First-principles data

[HSE06] InAu2Sb (R-3m), ε_[1-100] = +0.8%, uniaxial: calculated band gap = 0.0 eV